Computed values

compound, space group, case, method, remark, result
4H-SiC, P63mc, "B on C's site next to a vacancy of Si, on the hexagonal site of Si and the quasi-cubic site of C, net spin 2 μB at charge -1 and 1 μB at charge -2", HSE06, the same atoms are lower as another defect; such values missed their lab check, "reorganisation energy λ for q = -1, starting at the q = -2 equilibrium geometry 0.33 eV; electron–phonon coupling strength (Huang–Rhys factor) in charge state -1, from the geometry of charge state -2 5.2; accepting-mode phonon energy ħΩ for charge state -1, along the -1/-2 configuration coordinate 55 meV; reorganisation energy λ for q = -2, starting at the q = -1 equilibrium geometry 0.34 eV; electron–phonon coupling strength (Huang–Rhys factor) in charge state -2, from the geometry of charge state -1 4.9; accepting-mode phonon energy ħΩ for charge state -2, along the -1/-2 configuration coordinate 59 meV"
cubic scandium trialuminide, Pm-3m, "In randomly substituted for Al, Al-site fraction 8%, overall site fraction 5.8/100, no phonons, direction-averaged", PBEsol + Kubo-Greenwood, the extrapolation to zero broadening is over 20% unsure, residual (zero-temperature) resistivity 4.2 μΩ cm; ρ_res/c (c = defect concentration) 0.73 μΩ cm per % of sites